First-principles data

Al₃InP₄ (P-43m), Ru_{In} defect, ordered phase of the alloy
functional: r2SCAN
remark: the spin is unsure
number of unpaired electrons in the +1 charge state: 0.0
number of unpaired electrons in the 0 charge state: 1
number of unpaired electrons in the -1 charge state: 2
number of unpaired electrons in the -2 charge state: 3
Ru site-projected magnetic moment inside the PAW augmentation sphere, defect charge 0: 0.52 μB
Ru site-projected magnetic moment inside the PAW augmentation sphere, defect charge -1: 1.07 μB

Al₃GaP₄ (P-43m), Siᵢ defect, ordered phase of the alloy
functional: r2SCAN
remark: the spin is unsure; a lower state may be missing; the guest may have taken a host atom's site
number of unpaired electrons in the +4 charge state: 0.0

ZrHfO₄ (Cmmm), Cr_{Zr} defect
functional: r2SCAN
number of unpaired electrons in the +2 charge state: 0.0
number of unpaired electrons in the +1 charge state: 1
number of unpaired electrons in the 0 charge state: 2
number of unpaired electrons in the -1 charge state: 3
number of unpaired electrons in the -2 charge state: 4
Cr site-projected magnetic moment inside the PAW augmentation sphere, defect charge +1: 1.18 μB

zinc blende BN, Ir_{B} defect
functional: r2SCAN
remark: the spin is unsure
number of unpaired electrons in the +2 charge state: 0.0
number of unpaired electrons in the +1 charge state: 1
number of unpaired electrons in the 0 charge state: 2
number of unpaired electrons in the -1 charge state: 3
number of unpaired electrons in the -2 charge state: 2
Ir site-projected magnetic moment inside the PAW augmentation sphere, defect charge +1: 0.51 μB

MgAl2O4 spinel (Fd-3m), interstitial Pd
functional: r2SCAN
remark: the spin is unsure; a lower state may be missing
number of unpaired electrons in the +3 charge state: 1
number of unpaired electrons in the +2 charge state: 2
number of unpaired electrons in the +1 charge state: 1
number of unpaired electrons in the 0 charge state: 0.0
number of unpaired electrons in the -2 charge state: 0.0
Pd site-projected magnetic moment inside the PAW augmentation sphere, defect charge +3: 0.62 μB

rhombohedral YOF, Ag_{Y} defect
functional: r2SCAN
remark: the spin is unsure
number of unpaired electrons in the +2 charge state: 0.0
number of unpaired electrons in the -1 charge state: 1
number of unpaired electrons in the -2 charge state: 0.0
Ag site-projected magnetic moment inside the PAW augmentation sphere, defect charge -1: 0.40 μB

sphalerite ZnTe, Pdᵢ defect
functional: r2SCAN+rVV10
remark: the spin is unsure; a lower state may be missing
number of unpaired electrons in the +1 charge state: 1
number of unpaired electrons in the 0 charge state: 0.0
Pd site-projected magnetic moment inside the PAW augmentation sphere, defect charge +1: 0.30 μB

clausthalite (PbSe), Ruᵢ defect
functional: r2SCAN+rVV10
remark: the spin is unsure; a lower state may be missing
number of unpaired electrons in the 0 charge state: 2
Ru site-projected magnetic moment inside the PAW augmentation sphere, defect charge 0: 1.35 μB

rhombohedral TiBaO₃ (R3m), Y_{Ba} defect
functional: r2SCAN
number of unpaired electrons in the +1 charge state: 0.0
number of unpaired electrons in the 0 charge state: 1

AlGa₃P₄ (P-43m), Pb_{Al} defect, ordered phase of the alloy
functional: r2SCAN
number of unpaired electrons in the +1 charge state: 0.0
number of unpaired electrons in the 0 charge state: 1
number of unpaired electrons in the -1 charge state: 0.0

FeSi-type RuSi (P213), interstitial Au
functional: r2SCAN
remark: the spin is unsure; a lower state may be missing
number of unpaired electrons in the +1 charge state: 0.0
number of unpaired electrons in the 0 charge state: 1
number of unpaired electrons in the -1 charge state: 0.0
Au site-projected magnetic moment inside the PAW augmentation sphere, defect charge 0: 0.00 μB

alpha-Ga₂O₃, Ptᵢ defect
functional: r2SCAN
remark: the spin is unsure; a lower state may be missing; the guest may have taken a host atom's site
number of unpaired electrons in the +4 charge state: 0.0

cristobalite-like GeSe2 (I-42d), Mn on Ge's site
functional: r2SCAN+rVV10
number of unpaired electrons in the +1 charge state: 2
number of unpaired electrons in the 0 charge state: 3
number of unpaired electrons in the -1 charge state: 4
number of unpaired electrons in the -2 charge state: 5
Mn site-projected magnetic moment inside the PAW augmentation sphere, defect charge +1: 2.95 μB
Mn site-projected magnetic moment inside the PAW augmentation sphere, defect charge 0: 3.42 μB

ferroelectric TaLiO₃, Ce_{Ta} defect
functional: r2SCAN
number of unpaired electrons in the +3 charge state: 0.0
number of unpaired electrons in the +1 charge state: 0.0
number of unpaired electrons in the -1 charge state: 0.0
number of unpaired electrons in the -2 charge state: 1
Ce site-projected magnetic moment inside the PAW augmentation sphere, defect charge -2: 0.83 μB

Si2CN4 (Aea2), Pt on Si's site
functional: r2SCAN
remark: the spin is unsure
number of unpaired electrons in the +2 charge state: 0.0
number of unpaired electrons in the +1 charge state: 1
number of unpaired electrons in the 0 charge state: 0.0
number of unpaired electrons in the -1 charge state: 1
number of unpaired electrons in the -2 charge state: 2
number of unpaired electrons in the -3 charge state: 1

wurtzite ZnO (P63mc), interstitial Pt
functional: r2SCAN
remark: the spin is unsure; a lower state may be missing
number of unpaired electrons in the +4 charge state: 0.0
number of unpaired electrons in the +2 charge state: 0.0
number of unpaired electrons in the +1 charge state: 1
number of unpaired electrons in the 0 charge state: 0.0
Pt site-projected magnetic moment inside the PAW augmentation sphere, defect charge +1: 0.59 μB

zinc blende CdTe, Pb_{Cd} defect
functional: r2SCAN+rVV10
number of unpaired electrons in the +2 charge state: 0.0
number of unpaired electrons in the +1 charge state: 1
number of unpaired electrons in the 0 charge state: 0.0
Pb site-projected magnetic moment inside the PAW augmentation sphere, defect charge +1: 0.07 μB

BiSbTe3 (P2/m), interstitial Ta, an ordered alloy
functional: r2SCAN+rVV10
remark: the spin is unsure; a lower state may be missing
number of unpaired electrons in the +5 charge state: 0.0
number of unpaired electrons in the +2 charge state: 1
number of unpaired electrons in the +1 charge state: 2

Al₃InAs₄ (P-43m), Pb_{Al} defect, ordered phase of the alloy
functional: r2SCAN
number of unpaired electrons in the +1 charge state: 0.0
number of unpaired electrons in the 0 charge state: 1
number of unpaired electrons in the -1 charge state: 0.0
Pb site-projected magnetic moment inside the PAW augmentation sphere, defect charge 0: 0.10 μB

hexagonal GeO₂, Kᵢ defect
functional: r2SCAN
remark: a lower state may be missing
number of unpaired electrons in the +1 charge state: 0.0
number of unpaired electrons in the 0 charge state: 1

rhombohedral Bi₂Te₃, Mn_{Bi} defect
functional: r2SCAN+rVV10
number of unpaired electrons in the 0 charge state: 4
number of unpaired electrons in the -1 charge state: 5
Mn site-projected magnetic moment inside the PAW augmentation sphere, defect charge 0: 4.08 μB
Mn site-projected magnetic moment inside the PAW augmentation sphere, defect charge -1: 4.40 μB

bixbyite Sc₂O₃, Ru_{Sc} defect, Wyckoff 8a site, 6-fold coordinated by O, mean neighbour distance 2.12 Å
functional: r2SCAN
remark: the spin is unsure
number of unpaired electrons in the +4 charge state: 1
number of unpaired electrons in the +3 charge state: 2
number of unpaired electrons in the +2 charge state: 3
number of unpaired electrons in the +1 charge state: 2
number of unpaired electrons in the 0 charge state: 1
number of unpaired electrons in the -1 charge state: 0.0

monoclinic As2Se3 (P21/c), Au on As's site, on the 4e site with 3 Se neighbours at a mean 2.43 Å
functional: r2SCAN+rVV10
remark: a lower state may be missing; the spin is unsure
number of unpaired electrons in the +1 charge state: 1
number of unpaired electrons in the 0 charge state: 0.0
Au site-projected magnetic moment inside the PAW augmentation sphere, defect charge +1: 0.17 μB

3R-MoS₂ (R3m), Mnᵢ defect
functional: r2SCAN+rVV10
remark: a lower state may be missing
number of unpaired electrons in the +2 charge state: 5
number of unpaired electrons in the +1 charge state: 4
number of unpaired electrons in the -1 charge state: 2
Mn site-projected magnetic moment inside the PAW augmentation sphere, defect charge +2: 4.20 μB
Mn site-projected magnetic moment inside the PAW augmentation sphere, defect charge +1: 3.98 μB
Mn site-projected magnetic moment inside the PAW augmentation sphere, defect charge -1: 3.22 μB